PdO2 (space group Pa-3)
functional: DFT-HSE06
calculated VBM–CBM gap: 0.00 eV

B20 PtAl
functional: DFT-PBEsol
density of states within about 0.4 eV of the Fermi energy: 0.233 states/eV per atom

scheelite-type HfGeO4, +1.2% axial strain in the [100] direction
functional: HSE06+BSE
binding energy E_b of the lowest-energy direct exciton: 0.430 eV
energy of the lowest optically active exciton: 5.786 eV
n(589 nm) with excitonic effects: 2.111

Mg2Cd3HgS6 (space group P3m1)
functional: PET-OMat-S (machine-learned potential)
bulk modulus B: 53 GPa